First-principles data

crystal & symmetry & theory & result \\
\hline
YGaAlN3 & Cc & r2SCAN+D3(BJ)-ATM & average volume per atom 12.7 Å³/atom \\
cubic InN & - & GGA-PBE & Hill shear modulus 51.70 GPa; E_Hill 135.8 GPa; elastic constant C11 159.2 GPa; elastic constant C12 102.6 GPa; elastic constant C44 77.33 GPa; Poisson's ratio (Voigt–Reuss–Hill average) 0.314 \\